Simulation summary

| Formula | Space group | System | Method | Remark | Highest zone-center phonon [cm⁻¹] |
|---|---|---|---|---|---|
| Al8P4As3Sb | P3m1 | - | GFN1-xTB (tight binding) | without LO-TO splitting | 464 |
| Cu7Sn3 | C2/m | - | MACE-MPA-0 (machine-learned potential) | without LO-TO splitting | 182 |
| Hf4SnS10 | C2/m | - | PET-OMAD-S+D3(BJ) (machine-learned potential) | without LO-TO splitting | 338 |
| tantalum(IV) oxide | I41/a | - | DFT (r2SCAN) | without LO-TO splitting | 790 |
| Co3Pt2Si5 | P4/mmm | - | PET-OMat-S (machine-learned potential) | without LO-TO splitting | 376 |
| ZrCrAs | Pnma | - | DFT (PBEsol) | without LO-TO splitting | 304 |
| Ga2Al3O8 | C2/m | - | MACE-MPA-0 (machine-learned potential) | without LO-TO splitting | 705 |
| LiHg2TlTe4 | I-42m | - | PBEsol+D3(BJ) | without LO-TO splitting | 384 |
| C5H10N2O6 | P21 | at 6 GPa | rVV10 | doubtful: the cell isn't fully relaxed; without LO-TO splitting | 3540 |
| C8H4As2 | P21/c | - | HSE06+D3 | without LO-TO splitting | 3208 |
| CaCuAs | P-6m2 | - | PET-OMAD-S (machine-learned potential) | without LO-TO splitting | 239 |
| ordered Ba0.5SrCa0.5SnTiO6 | R3m | - | rigid-ion Morse (force field) | without LO-TO splitting | 884 |
| ordered Ta0.2Nb0.8 | C2/m | - | MACE-MPA-0 (machine-learned potential) | without LO-TO splitting | 176 |
| AuAs3O8 | C2/m | - | DFT (PBEsol) | without LO-TO splitting | 889 |
| PbHf5C3Ge3 | P3m1 | - | PET-MAD-S 1.6 (machine-learned potential) | without LO-TO splitting | 678 |
| Mn4Bi3 | C2/m | - | PET-OMat-S (machine-learned potential) | without LO-TO splitting | 213 |
| Nb6FeAl2 | P-62m | - | PET-OMat-S (machine-learned potential) | without LO-TO splitting | 356 |
| CrNi3Se2S2 | Cmm2 | - | SevenNet-l3i5 (machine-learned potential) | without LO-TO splitting | 413 |
| LuSbO4 | I41/a | - | r²SCAN+D3(BJ) | without LO-TO splitting | 747 |
| GaAl6P6Sb | R3m | - | PET-OMAD-S (machine-learned potential) | without LO-TO splitting | 459 |
| C16H12N2O8PtS4 | P-1 | at 6 GPa | rVV10 | without LO-TO splitting | 3198 |
| Pd3Ni2AgIn2 | R3m | - | SevenNet-0 (machine-learned potential) | without LO-TO splitting | 174 |
| Hg5Mg2Te7 | R-3m | - | PET-OMat-S (machine-learned potential) | without LO-TO splitting | 221 |
| Ag7Au2Sn3 | P3m1 | - | PET-OMat-S (machine-learned potential) | without LO-TO splitting | 146 |